Simulation summary

According to DFT (PBEsol), the [11-2]-oriented open step edge on the (111) face of NiSi$_{2}$ (fluorite lattice, no reconstruction, one-layer step on terraces that end in a whole Si-Ni-Si layer, (597) vicinal cut with 13.3 Å wide terraces, PBEsol-preferred edge termination at mid chemical potentials whose lowest-coordinated atom is Si with 5 neighbours, stoichiometric edge, average over the Si atoms having 7 neighbours within 2.80 Å) has an outward relaxation perpendicular to the vicinal surface relative to the bulk-terminated position of 0.00 Å and an average bond length change relative to bulk of -0.8 %. According to r²SCAN with semicore states, an O atom (bonded to 2 Ga and 1 Zn at 1.84 to 2.08 Å) in amorphous InGaZnO_x (In/Ga/Zn molar ratio 1/4/1) (defect-free quenched configuration #4) (remark: such values missed their lab check; a learned potential made the glass) has a ¹⁷O C_Q of 5.17 MHz. According to TASK on r²SCAN geometries, P4̅m2 InAlP$_{2}$ with S at 3.4×10²⁰ cm⁻³ on 1.56% of P sites (neutral dopants arranged periodically in an ordered alloy, fixed undoped r2SCAN cell, without spin-orbit interaction) (remark: not checked against measurements) has a doping-induced valence band edge shift (aligned at the host cores) of -0.024 eV, a Bloch spectral weight of the VB edge of 97 %, a S character of the VBM of 0.3 %, a CBM energy of the doped crystal relative to the pristine CBM, after alignment at the host cores of -0.048 eV, a retained spectral weight at the conduction band minimum (CBM) of 78 % and a S contribution to the conduction band minimum of 2.7 %. At the HSE06 on r²SCAN+rVV10 geometries level, wurtzite AlN with Zn on 8.33% of the cation sites and Ti on 8.33% of the cation sites ((0001) film at +3% biaxial strain, one quasi-random Al40Zn4Ti4N48 cell, uniform polarization reversal through the layered hexagonal structure) (remark: not checked against measurements) shows a polarization reversal barrier of 162.5 meV per formula unit. At the RPBE//rev-vdW-DF2 level, the reaction MoCp(NO)* → Mo(Cp)* + NO* on Mo(111) (remark: this method puts whole depositions too far uphill) shows a Δ$_{r}$E for separately adsorbed species of -0.93 eV. According to binary-encounter-Bethe (BEB) theory on G0W0 levels//ωB97X-D3(BJ), gaseous TiCl3(NSi2H6) (name: trichloro(disilylamido)titanium) (remark: not checked against measurements) has a maximum of the total ionization cross section σ$_{ion}$(E) for electron collisions of 23.9 Å² and an electron ionization (EI) cross-section peak energy of 68 eV. At the ωB97M-V/SMD//B3LYP-D4 level, the fourth intermediate in the aqueous cleavage of the Si-N bond of Si(NH2)F2-N(SiH3)2 (a cluster model of silicon nitride) by H3PO4 with H3O⁺ (3 further explicit waters, etchant at 1 mol/L, its parts already together, associative path; at this point: adduct) shows a Wiberg bond index of the Si–N bond to the leaving group of 0.46, an IAO-derived charge of the silicon center of 1.87 e and a partial charge on the leaving nitrogen from intrinsic atomic orbital analysis of -1.08 e. According to r²SCAN on HSE06 geometries, interstitial H adjacent to N substituting for P (H$_\text{i}$–N$_\text{P}$) in zinc-blende GaP (charge 0, spin 1/2, about C3v symmetry, nucleus: Ga with 4 P at 2.35 to 2.36 Å, 3.7 Å from the atom with the most spin, mean of 3 alike) has a net spin within the atom's Voronoi cell of 0.023 electrons. According to rev-vdW-DF2, an ordered monolayer of the amine C18H39N (R-NH2 → RNH2*, R = octadecyl) on clean ZrN(100) surface (packing density 4.77 molecules/nm², 1 per supercell) (remark: this kind of calculation missed its lab check; such changes were mostly too negative; its size may be too small, as electrons can leak through the layer) has a work function shift relative to the uncoated surface of -1.12 eV. At the level of a mean-field microkinetic model on optB88-vdW//rev-vdW-DF2 (worse than guessing on published processes), thermal atomic layer deposition of NiSi on NiSi(010) (Ni/Si-terminated, axes b < a < c), doses Ni(CH$_{2}$CHCH$_{2}$)$_{2}$, SiCl$_{4}$, H$_{2}$ in sequence (doses: 10 Pa for 2 s then 100 Pa for 10 s then 100 Pa for 10 s, with 5 s purges) (remark: this model missed its lab check; growth from the precursor alone may be false; the precursor already loosens a ligand as it lands; the model has no sink for the precursor's carbon, so any that stays limits growth; saturation is unsure, as dense layers rebuild the surface; no growth of NiSi, with solid C favoured; that may be false, as this functional puts deposition too far uphill) shows a net growth per cycle of nickel at a deposition temperature of 100 °C of 0.14 atoms/nm² and a net growth per cycle of silicon at a deposition temperature of 100 °C of 0.00 atoms/nm². According to DFT (PBEsol), Sr-substituted Pbca Hf$_{0.5}$Zr$_{0.5}$O$_{2}$ (antipolar orthorhombic), Sr/(all cations) = 3.12%, compensating O vacancy site fraction = 1.56% (epitaxial constraint: polar phase (001), biaxial strain -3%, orientation of lowest energy for this phase, 1 SQS, Zr$_{16}$Hf$_{15}$SrO$_{63}$) (remark: not checked against measurements) has a short lattice constant of the pseudocubic cell of 4.889 Å, a length of the middle pseudocubic axis of 5.095 Å and a longest pseudocubic axis of 5.295 Å. According to DD-PBE0 on HSE06 geometries, Zn substituting for Ga adjacent to N substituting for O (ZnGa–NO) in beta-Ga$_{2}$O$_{3}$ (charge +2, spin 1, on the Ga site with 4 O at a mean 1.84 Å and the O site with 3 Ga at a mean 1.91 Å, about C1 symmetry, nucleus: Zn with 3 O at 1.85 to 1.91 Å and 1 N at 2.20 Å, part of the defect, 2.2 Å from the atom with the most spin) (remark: the ground state is unsure; the isotropic part lacks core polarization) has a ⁶⁷Zn isotropic hyperfine interaction A$_{iso}$ of -5.99 MHz and a b(⁶⁷Zn) (hyperfine convention A∥ = a + 2b) of 2.76 MHz. At the r²SCAN on HSE06 geometries level, Cr on Ge's site in diamond-cubic Ge [Fd-3m] (at the measured lattice, charge -1, spin 3/2, about C3v symmetry, nucleus: Ge with 3 Ge at 2.42 to 2.46 Å and 1 Cr at 2.46 Å, 2.46 Å from the atom with the most spin, mean of 3 alike) (remark: may be spin-contaminated; sensitive to the k-mesh) shows a net spin within the atom's Voronoi cell of -0.103 electrons. According to r²SCAN on HSE06 geometries, F substituting for O adjacent to Al substituting for Hf (FO–AlHf) in HfZrO$_{4}$ [No. 7] (polar orthorhombic phase, Hf and Zr in alternate (001) planes, charge -1, spin 1/2, on the O site with 2 Hf and 1 Zr at a mean 2.11 Å, about C1 symmetry, nucleus: Zr with 7 O at 2.07 to 2.26 Å, 3.52 Å from the atom with the most spin) (remark: not checked against measurements) has a ⁹¹Zr nuclear quadrupole coupling constant (NQCC) of -29.9 MHz. According to DD-r²SCAN, C on N's site next to a vacancy of N in β-Si3N4 [P63/m] (on the N site with 3 Si neighbours at a mean 1.73 Å and the N site with 3 Si neighbours at a mean 1.74 Å, net spin 1 μB at charge +1 and 0 μB at charge 0, in a metastable form at charge +1) (remark: one charge is never the lowest (negative U); such values missed their lab check) has a vertical transition energy for radiative electron capture, initial charge state +1 of 4.24 eV, an E$_{abs}$ for electron photoemission to the conduction band from q = 0 (vertical) of 6.39 eV, a vertical emission energy for recombination of a valence band hole with the defect in charge state 0 of 0.56 eV and a vertical optical ionization energy, hole to the valence band, initial charge state +1 of 2.71 eV. At the HSE06 hybrid DFT level, an interface-adjacent H interstitial in the HfO$_{2}$/GaN(0001) heterostructure (2.4 Å into GaN from interface 2, N face (000-1) of GaN against HfO$_{2}$, bonded to 1 N at charge +1 and to 3 Ga at charge -1) (remark: one site in one model) shows a net spin moment, q = 0 of 1 Bohr magnetons, a partial charge of the hydrogen atom from intrinsic atomic orbitals, charge state 0 of 0.05 e and a largest atomic Hirshfeld spin population, on H, charge state 0 of 0.32 Bohr magnetons. According to HISS, H_O (one H on an O site) in amorphous In-Si-Zn oxide with In:Si:Zn = 3:1:2 (remark: a learned potential made the glass; not checked against measurements) has a σ of the lowest single-hop energy barrier over sites, metal-bound H → hydroxyl, charge +1 of 0.32 eV and a site-to-site variation (standard deviation) of the lowest single-step migration energy, H moving among metals at charge +1 of 0.66 eV. At the LAK on r²SCAN geometries level, a Zn atom (bonded to 4 O at 1.92 to 2.02 Å) (the lower in coupling of 2 such) in a-InZnO (In:Zn = 1:5) (defect-free quenched configuration #5) (remark: such values missed their lab check; a learned potential made the glass) shows a ⁶⁷Zn quadrupolar coupling constant C_Q of -18.1 MHz. At the RPBE at r²SCAN's lattice level, interstitial Cu adjacent to C substituting for O (Cu$_\text{i}$–C$_\text{O}$) in α-Al$_{2}$O$_{3}$ (charge 0, C1 symmetry, local vibrational mode: the 2nd highest of 2) (remark: its lab check passed, but had no case like this; may lie within the host's longitudinal optical band) shows a vibrational frequency in the harmonic approximation of 883 cm-1. According to r2SCAN meta-GGA, P substituting for S (PS) in sphalerite (ZnS) (charge -1, Td symmetry, local vibrational mode: the 2nd highest of 2, mostly of atoms other than the defect's P, in a phonon gap) has a kinetic energy fraction of the mode localised on the largest contributor of the 4 Zn neighbours at 2.26 Å from the defect P of 0.13, a kinetic energy fraction of the mode localized on the 2nd largest contributor of the 4 Zn neighbors at 2.26 Å from the defect P of 0.13, a 3rd largest fractional contribution to the mode kinetic energy among the 4 Zn neighbors 2.26 Å away from the P of the defect of 0.13 and a 4th largest fractional contribution to the mode kinetic energy among the 4 Zn neighbours 2.26 Å away from the P of the defect of 0.13. At the r²SCAN+rVV10 level, the band of the skeletal bend at Hf bonded to six O (mixed with the In-O stretch of O bonded to two Hf and In; symmetric Hf-O stretch of O bonded to two Hf and In; one mode per cell) at the reacting site after the step O-H* + InMe3 → O-InMe2* + CH4 on hydroxylated m-HfO$_{2}$(-111) surface (OH coverage: 2.3 nm⁻² terminal, 2.3 nm⁻² bridging) (cell area 1.3 nm²) (remark: not checked against measurements; noisy force constants; the product may have lower forms) shows an IR band intensity per simulation cell (electric field along the surface normal) of 140 km/mol. At the PBEsol on r²SCAN+rVV10 geometries level, rock-salt ZnO with 1 Be for Zn in 16 formula units (stress-free, space group R3m, pseudocubic axes a ≤ b ≤ c) (remark: not checked against measurements) shows an avg. Zn Born effective charge (BEC, aa component) of 2.38 e, an avg. Zn Born effective charge (BEC, bb component) of 2.38 e, a site-averaged BEC of Zn along c of 2.38 e, an avg. Be Born effective charge (BEC, aa component) of 2.06 e, an avg. Be Born effective charge (BEC, bb component) of 2.06 e and a site-averaged BEC of Be along c of 2.06 e. At the harmonic transition-state theory on optB88-vdW//rev-vdW-DF2 level, bond scission in Si$_{3}$H$_{8}$* giving SiH$_{3}$SiHSiH$_{3}$* + H* on Si-terminated tetragonal WSi$_{2}$(112) after adsorption of an additional 14.5 Si atoms nm⁻² (surface cell area 1.24 nm²) (remark: the same calculation in rev-vdW-DF2 missed its lab check on clean surfaces' barriers; the surface itself rearranges; the layer rearranges into a lower form than its reference; the search may have missed a lower arrangement of the layer) shows a log10 of the probability of reaction per surface impingement from the gas at 300 °C of -0.1. At the r2SCAN meta-GGA level, the 11 non-hydroxyl O atoms (those within 4 Å of the defect) at interstitial H (charge +1; as a hydroxyl; nearest metals Ga at 2.6 Å, Zn at 2.6 Å, In at 2.7 Å, In at 2.7 Å and In at 2.7 Å) in amorphous InGaZnO_x (In/Ga/Zn molar ratio 2/3/1) (remark: not checked against measurements; a learned potential made the glass; the structure isn't a minimum in HSE06; includes a lasting rearrangement of the glass; without the cell's charged background, about 0.2 eV higher per unit of positive charge) shows an average initial-state O 1s BE shift vs. the same atoms in the defect-free cell of -0.15 eV. At the r²SCAN+rVV10 level, a single W adatom on Cu(110) under 3% of biaxial tension (remark: this method missed its lab check on metal adatoms; functionals disagree on its spin; one such structure, met by chance) shows an adsorption energy relative to the gas-phase atom after incorporation into or restructuring of the surface of -5.067 eV. According to CCSD(T)//ωB97X-D3(BJ), the gas-phase dissociative ionization e⁻ + CuH(vtms) → Cu(vtms) + H⁺ + 2 e⁻ (vtms: vinyltrimethylsilane) (remark: not checked against measurements) has a thermochemical threshold at 0 K of 17.21 eV. At the RPBE//rev-vdW-DF2 level, the reaction Al(iPr-amd)Cl2* → AlCl2* + iPr-amd* on Al/Cu-terminated θ-CuAl2(101) (iPr-amd: N,N'-diisopropylacetamidinate) (remark: the reactant is unbound in this method, so this means little) shows an energy barrier for the surface reaction from the adsorbed initial state of 1.17 eV. At the r2SCAN meta-GGA level, an O atom (neighbours Zn at 1.89 Å (which has 4 O), Zn at 1.94 Å (3 O), In at 2.05 Å (4 O); 2.42 Å from the defect) at an O vacancy holding one H (charge +1; as H on metal; the missing O was bonded to 2 In and 2 Zn; nearest metals Zn at 1.9 Å, Zn at 1.9 Å, In at 2.1 Å, In at 2.5 Å and Zn at 3.7 Å) in amorphous InGaZnO_x (In/Ga/Zn molar ratio 3/1/1) (remark: not checked against measurements; a learned potential made the glass; without the cell's charged background, about 0.2 eV higher per unit of positive charge; with the core hole its sign may differ) shows an O 1s BE shift (initial state only) vs. mean O BE of the defect-free film of -0.26 eV and an initial-state O 1s core-level binding energy shift relative to the same atom in the defect-free structure of 0.40 eV. At the LAK on r²SCAN geometries level, an In atom (bonded to 6 O at 2.06 to 2.44 Å) (the higher in coupling of 2 such) in In$_{2}$O$_{3}$ with an amorphous structure (defect-free quenched configuration #6) (remark: such values missed their lab check, which had only other elements; a learned potential made the glass) shows a ¹¹⁵In nuclear quadrupole coupling constant (C_Q) of 176 MHz. According to transition-state theory on ωB97M-V//PBE0-D3(BJ), the gas-phase reaction Rh(Me-amd)(CO)2 + H2 → RhH(CO)2 + HMe-amd (Me-amd: N,N'-dimethylacetamidinato) (remark: not checked against measurements; the saddle lies below the separated products; a lower saddle may have been missed; oxidative addition wasn't searched) has a common logarithm of the pseudo-unimolecular rate constant in s⁻¹ at 400 °C with the co-reactant at 100 Pa of -2.0. At the r²SCAN+rVV10 level, an SnS-type monolayer of SnTe (at -2% strain along the armchair axis with the other axis held, in a form that is relaxed from a start with the two planes slid opposite ways, and the metals close together between the chalcogens, on the polar form's lattice) (remark: not checked against measurements) shows a relative energy (polar phase set to zero) of 183.98 meV per 4-atom cell. According to DFT (PBEsol), the band of the Mo-Cl stretch of Cl bonded to Mo (one mode per cell) at the reacting site after the step MoO2Cl2 → MoOCl2* + O* on bare iridium (111) substrate (cell area 1.0 nm²) (remark: the product may have lower forms) has an average bond length for the stretching mode of 2.249 Å.